Computed values

compound & system & functional & remark & result \\
\hline
Ru at the Mo(110)/TiN(111) coincidence interface with N-terminated TiN & Γ = 1/0.98 atoms/nm², 14:13 interface supercell, twisted by 0.8°, TiN lattice strained 0.2% and -2.7% & r²SCAN & not checked against measurements; an idealized interface, with no sites tried inside the TiN & ΔE$_{seg}$ for the most stable segregation site, bulk Mo substitutional reference (negative = attractive) -0.61 eV \\
bcc Mo Σ11 (113)[1-10] symmetric tilt grain boundary containing Cr & one impurity atom per 0.99 nm² & r²SCAN & this method missed its lab check & ΔE$_{seg}$ for the most stable segregation site, bulk Mo substitutional reference (negative = attractive) -0.78 eV \\
cobalt at the coincidence-lattice interface between Mo(110) and the Si-terminated (111) face of cubic 3C-SiC & substitutional solute on the Mo sublattice at 3.2 Å from the interfacial plane, 0.84 nm² per solute, 6:5 supercell matching, rotation 19.5°, in-plane strain in SiC of 2.3% and 0.2% & r²SCAN & not checked against measurements; an idealized interface, with no sites tried inside the SiC & E$_{seg}$ relative to a substitutional site in bulk Mo (negative if bound) -0.39 eV \\
S at the Mo(110)/TaN(0001) coincidence interface with N-terminated WC-type TaN & substitutional solute on the Mo sublattice at 1.5 Å from the interfacial plane, 1.05 nm² per solute, 15:14 supercell matching, rotation 0.4°, in-plane strain in TaN of 1.4% and -0.7% & r²SCAN & not checked against measurements; an idealized interface, with no sites tried inside the TaN & E$_{seg}$ relative to a substitutional site in bulk Mo (negative if bound) -0.70 eV \\